First-principles data

compound & symmetry & case & experimental value & functional & remark & result \\
\hline
In2PAs & R3m & - & - & PBEsol & - & softest optical mode frequency at q = 0 (negative if unstable) 45.20 cm^-1 \\
InGaAl2Sb4 & P1 & P1 order with 54% unlike pairs & - & LAK & doubtful: it includes the strain energy of another functional's geometry & total energy with respect to the Cm configuration with 46% unlike-atom pairs 0.245 meV/atom \\
ordered Ga0.6Al0.4Sb & I-4m2 & - & - & PBE & - & a 4.408 Å; cell parameter along the c axis 31.01 Å; crystal density 4.805 g/cc; mean distance to the closest neighbouring atom 2.694 Å \\
PdPt2NiSi4 & Pm & - & - & PBEsol & - & DOS near EF (about ±0.2 eV) 0.281 states/eV per atom \\
H12CrP4Cl2I & C2/m & - & - & PBEsol & - & crystal density 1.805 g/cc; mean distance to the closest neighbouring atom 1.622 Å; a 10.60 Å; b 9.346 Å; cell parameter along the c axis 7.656 Å; conventional unit cell angle β 110.6 ° \\
FeSbO4 & F222 & +1.6% biaxial strain in the (100) plane & - & PBE & - & cell volume per atom 13 Å³ per atom \\
BeHgZn2Te4 & C2 & +2.4% biaxial strain in the (001) plane & - & GLLB-SC & - & orientationally averaged effective hole mass (harmonic average) 0.210 m_0 \\
Ga3PAs2 & P3m1 & - & - & HSE03 & - & computed minimum direct band gap 1.548 eV \\
ordered ZnSe0.5Te0.5 & R3m & - & ZnSe0.5Te0.5 (alloy, F-43m): band gap = 2.3 eV & HSE06@PBE & - & computed band gap 1.4 eV \\
BaCuRuAs2 & I-4m2 & +1% uniaxial strain along [001] & - & PBE & - & DOS near EF (about ±0.2 eV) 0.745 states/eV per atom; strain energy 0.301 meV/atom; uniaxial stress (tension positive) 0.444 GPa \\
Ru3MnO8 & C2/m & +3% biaxial strain in the (001) plane & - & PET-OMat-S (machine-learned potential) & - & cell volume per atom 11 Å³ per atom \\
RuNiSi2 & P21 & +0.8% biaxial strain in the (100) plane & - & WC & - & computed band gap 0.0 eV \\